Computed values

r²SCAN run on Cu (space group Fm-3m), cleavage through a sheet of Hf on Cu sites in the (111) plane, 4.52 Hf per nm² or 1 per 4 primitive cells of the plane, neutral cell, cut between atomic planes 2.06 Å apart finished: energy per unit area to pull the two half-crystals rigidly apart by 2.2 Å = 2.707 J m⁻², unrelaxed cleavage energy at full separation = 2.956 J m⁻²
r²SCAN run on cubic elemental silicon (space group #227), decohesion between adjacent (210) planes, interlayer spacing 0.61 Å at the cleavage plane finished: energy per unit area to pull the two half-crystals rigidly apart by 0.15 Å = 0.095 J m⁻², energy per unit area to pull the two half-crystals rigidly apart by 0.3 Å = 0.344 J m⁻², energy per unit area to pull the two half-crystals rigidly apart by 0.45 Å = 0.696 J m⁻², energy per unit area to pull the two half-crystals rigidly apart by 0.6 Å = 1.112 J m⁻², energy per unit area to pull the two half-crystals rigidly apart by 0.8 Å = 1.714 J m⁻², energy per unit area to pull the two half-crystals rigidly apart by 1.05 Å = 2.466 J m⁻²
r²SCAN run on tetragonal titanium trialuminide (space group #139), decohesion between adjacent (001) planes, D022 structure, cut between atomic planes 2.14 Å apart, with Al outermost on one side and Ti and Al on the other (remark: r2SCAN probably overstates the clean faces' magnetism) finished: energy per unit area to pull the two half-crystals rigidly apart by 1.05 Å = 2.013 J m⁻², energy per unit area to pull the two half-crystals rigidly apart by 1.4 Å = 2.677 J m⁻², energy per unit area to pull the two half-crystals rigidly apart by 1.9 Å = 3.315 J m⁻², energy per unit area to pull the two half-crystals rigidly apart by 2.6 Å = 3.706 J m⁻², energy per unit area to pull the two half-crystals rigidly apart by 3.6 Å = 3.866 J m⁻², unrelaxed cleavage energy at full separation = 3.913 J m⁻²
r²SCAN run on NiAl (space group Pm-3m), cleavage on the (310) plane, cut between atomic planes 0.90 Å apart, with Ni and Al outermost on both sides (remark: r2SCAN probably overstates the clean faces' magnetism) finished: energy per unit area to pull the two half-crystals rigidly apart by 1.05 Å = 2.407 J m⁻², energy per unit area to pull the two half-crystals rigidly apart by 1.4 Å = 3.199 J m⁻², energy per unit area to pull the two half-crystals rigidly apart by 1.9 Å = 3.992 J m⁻², energy per unit area to pull the two half-crystals rigidly apart by 2.6 Å = 4.576 J m⁻², energy per unit area to pull the two half-crystals rigidly apart by 3.6 Å = 4.885 J m⁻², unrelaxed cleavage energy at full separation = 4.988 J m⁻²
PBEsol run on cubic elemental iron (space group #229), decohesion between adjacent (100) planes, interlayer spacing 1.39 Å at the cleavage plane finished: energy per unit area to pull the two half-crystals rigidly apart by 0.15 Å = 0.162 J m⁻², energy per unit area to pull the two half-crystals rigidly apart by 0.3 Å = 0.565 J m⁻², energy per unit area to pull the two half-crystals rigidly apart by 0.45 Å = 1.106 J m⁻², energy per unit area to pull the two half-crystals rigidly apart by 0.6 Å = 1.713 J m⁻², energy per unit area to pull the two half-crystals rigidly apart by 0.8 Å = 2.526 J m⁻², energy per unit area to pull the two half-crystals rigidly apart by 1.05 Å = 3.423 J m⁻²
r²SCAN run on HfO2 (space group P21/c), cleavage on the (100) plane, baddeleyite structure, axes a < b < c, β = 100°, cut between atomic planes 0.72 Å apart, with O outermost on both sides finished: energy per unit area to pull the two half-crystals rigidly apart by 1.4 Å = 4.015 J m⁻², energy per unit area to pull the two half-crystals rigidly apart by 1.9 Å = 4.527 J m⁻², energy per unit area to pull the two half-crystals rigidly apart by 2.6 Å = 4.818 J m⁻², energy per unit area to pull the two half-crystals rigidly apart by 3.6 Å = 4.940 J m⁻², unrelaxed cleavage energy at full separation = 4.973 J m⁻²
r²SCAN run on cubic gallium monophosphide (space group #216), decohesion between adjacent (110) planes, cleaved between atomic layers 1.93 Å apart, each surface terminated by both Ga and P finished: energy per unit area to pull the two half-crystals rigidly apart by 1.4 Å = 2.163 J m⁻², energy per unit area to pull the two half-crystals rigidly apart by 1.9 Å = 2.573 J m⁻², energy per unit area to pull the two half-crystals rigidly apart by 2.6 Å = 2.831 J m⁻², energy per unit area to pull the two half-crystals rigidly apart by 3.6 Å = 2.926 J m⁻², unrelaxed cleavage energy at full separation = 2.952 J m⁻²
r²SCAN run on monoclinic gallium sesquioxide (space group #12), decohesion between adjacent (100) planes, β-Ga2O3 type, a > c > b, monoclinic angle 104°, cut across a 1.83 Å interlayer spacing, O termination on both faces finished: energy per unit area to pull the two half-crystals rigidly apart by 0.15 Å = 0.111 J m⁻², energy per unit area to pull the two half-crystals rigidly apart by 0.3 Å = 0.331 J m⁻², energy per unit area to pull the two half-crystals rigidly apart by 0.38 Å = 0.462 J m⁻², energy per unit area to pull the two half-crystals rigidly apart by 0.45 Å = 0.573 J m⁻², energy per unit area to pull the two half-crystals rigidly apart by 0.6 Å = 0.798 J m⁻², energy per unit area to pull the two half-crystals rigidly apart by 0.8 Å = 1.051 J m⁻²
r²SCAN run on tetragonal magnesium difluoride (space group #136), decohesion between adjacent (101) planes, rutile-type, interlayer spacing 1.00 Å at the cleavage plane, F as the top layer of each surface finished: energy per unit area to pull the two half-crystals rigidly apart by 1.05 Å = 1.455 J m⁻², energy per unit area to pull the two half-crystals rigidly apart by 1.4 Å = 1.734 J m⁻², energy per unit area to pull the two half-crystals rigidly apart by 1.9 Å = 1.953 J m⁻², energy per unit area to pull the two half-crystals rigidly apart by 2.6 Å = 2.079 J m⁻², energy per unit area to pull the two half-crystals rigidly apart by 3.6 Å = 2.131 J m⁻², unrelaxed cleavage energy at full separation = 2.148 J m⁻²
PBEsol run on hexagonal cobalt metal (space group #194), decohesion between adjacent (0001) planes, interlayer spacing 1.98 Å at the cleavage plane finished: energy per unit area to pull the two half-crystals rigidly apart by 1.05 Å = 3.091 J m⁻², energy per unit area to pull the two half-crystals rigidly apart by 1.4 Å = 3.876 J m⁻², energy per unit area to pull the two half-crystals rigidly apart by 1.9 Å = 4.554 J m⁻², energy per unit area to pull the two half-crystals rigidly apart by 2.6 Å = 4.974 J m⁻², energy per unit area to pull the two half-crystals rigidly apart by 3.6 Å = 5.128 J m⁻², unrelaxed cleavage energy at full separation = 5.153 J m⁻²
r²SCAN run on hexagonal aluminium nitride (space group #186), (10-10) cleavage with Mg replacing Al atoms at the fracture plane, wurtzite phase, Mg areal density 1.62 nm⁻², i.e. 1 per 4 in-plane primitive cells, no net charge, cleavage between atomic layers separated by 1.79 Å, mixed Al/N termination on each side finished: unrelaxed cleavage energy at full separation = 5.525 J m⁻²
r²SCAN run on tetragonal niobium trialuminide (space group #139), decohesion between adjacent (100) planes, D022 structure, cut between atomic planes 1.92 Å apart, with Nb and Al outermost on both sides finished: energy per unit area to pull the two half-crystals rigidly apart by 0.15 Å = 0.114 J m⁻², energy per unit area to pull the two half-crystals rigidly apart by 0.3 Å = 0.404 J m⁻², energy per unit area to pull the two half-crystals rigidly apart by 0.45 Å = 0.806 J m⁻², energy per unit area to pull the two half-crystals rigidly apart by 0.6 Å = 1.267 J m⁻², energy per unit area to pull the two half-crystals rigidly apart by 0.64 Å = 1.394 J m⁻², energy per unit area to pull the two half-crystals rigidly apart by 0.8 Å = 1.894 J m⁻²